Simulation summary

- Si(100) contacted by Ta₅Si₃: r2SCAN with HSE06 band edges Schottky barrier to the conduction band 0.471 eV, Schottky barrier to the valence band 0.648 eV
- R-3m LiRhO2(0001) on Pnma BaI2(001): r2SCAN+rVV10 ideal work of separation 0.576 J/m², shortest interfacial contact distance 2.52 Å, interface dipole Δ -2.23 eV